{"compound": "Al2CO (aluminum monoxycarbide)", "space_group": "I-42d, #122", "method": "LDA", "mean atomic volume [Å³ per atom]": 10.8}
{"compound": "H6NaRuY", "space_group": "F-43m, #216", "method": "r2SCAN", "E_f [eV/atom]": -0.60}